DFT results

* the gas-phase reaction Ru(dmbd)(CO)2 + Si(NH2)4 → RuH(NHSi(NH2)3)(dmbd)(CO)2, second reactant: a molecular model of an amino group; surface modeled: silicon nitride; dmbd: 2,3-dimethylbutadiene: ωB97X-D3(BJ) (remark: the new group bends back onto the metal, which a surface may not allow) interatomic distance of the former H–N bond in the product 2.58 Å, Mayer bond order between the formerly bonded H and N atoms in the product 0.00
* the transition state of the gas-phase silylation Ta(N(CH3)2)5 + SiH2Cl2 → Ta(N(CH3)2)4(SiHCl2) + HN(CH3)2, singlet path, step 1 of 2: ωB97X-D3(BJ) H–N distance (bond formed in the reaction) 1.34 Å, MBO(H–N) for the bond formed during the reaction 0.31